DFT results

At the HSE06 level, Sc2GaN3 (space group P-3m1) (-2.25% biaxial strain parallel to (0001), zero out-of-plane strain) shows a computed lowest direct band-gap energy E_dir of 3.076 eV.
According to PBEsol, a two-dimensional structure of GeSb2S4 (in-plane εxx = εyy = -0.5%) has a strain energy of 0.439 meV/atom.
At the PBE level, B1 LiH shows a Poisson's ratio (Voigt–Reuss–Hill average) of 0.063, a longitudinal sound velocity vl (polycrystalline) of 10.76 km/s, a transverse wave speed cT in a polycrystalline solid of 7.344 km/s and a Debye temperature from elastic constants of 1183 K. In experiments on it, the Poisson's ratio is 0.086 (polycrystal, 298 K, 7Li isotope, ultrasound), the longitudinal speed of sound is 10.05 km/s (polycrystal, 298 K, 7Li isotope, ultrasound), the transverse speed of sound is 6.75 km/s (polycrystal, 298 K, 7Li isotope, ultrasound) and the Debye temperature is 953 K (0 to 300 K, calorimetric, 7Li isotope, average over 0-300 K).
At the WC level, ilmenite MgSnO3 shows a computed band gap of 2.90 eV. Experimentally, MgSnO3 (phase not stated) has an optical gap of 3.38 eV (film, direct allowed, spray-deposited from 1:1 Mg:Sn solution, annealed at 500 C, Tauc plot).